Calculated properties

compound	symmetry	case	functional	remark	result	observed
WGeSi	Pm, monoclinic	neutral silicon vacancy (next to 4 Ge, 1 Si and 5 W), supercell of 24 atoms	PBE	-	mean outward NN displacement Δr around the defect -0.026 Å; largest displacement of a host atom 0.200 Å	-
SnSiGe2	I-42d	-	PBEsol	doubtful: it includes the strain energy of another functional's geometry	formation energy 0.04 eV atom⁻¹	-
(0001)-oriented α-Ga₂O₃ surface	-	d_slab = 6.7 Å	r2SCAN	-	E_vac − E_VBM 7.27 eV	-
ordered SnS₁.₅Se₀.₅	Imm2, orthorhombic	sulfur-site antimony (site 2 of 3), 1/12 substitution	r2SCAN	-	substitution energy E_sub 1.97 eV	-
zirconium oxide ZrO₂	Pca2₁, orthorhombic	(100) surface plane, d_slab = 7.9 Å	PBE	doubtful: it includes the strain energy of another functional's geometry	surface energy γ 1.16 J m-2	ZrO2 (monoclinic, P21/c): mean surface energy 3.4 J/m² (surface enthalpy, anhydrous surface, averaged over facets, calorimetry on nanoparticles)
KCdCl3	Pm-3m	-	HSE06@PBE	-	calculated electronic band gap 3.02 eV	-
galena (PbS)	Fm-3m, cubic	(001) surface plane, d_slab = 14.7 Å	PBEsol	-	E_vac − E_VBM 4.27 eV	PbS (Fm-3m): ionisation energy 5 eV (photoemission threshold)
Sb₂SeTe₂	R3m, rhombohedral	free-standing 2D crystal, 1 ML	r2SCAN+D3(BJ)	doubtful: it includes the strain energy of another functional's geometry	formation energy -0.09 eV atom⁻¹	-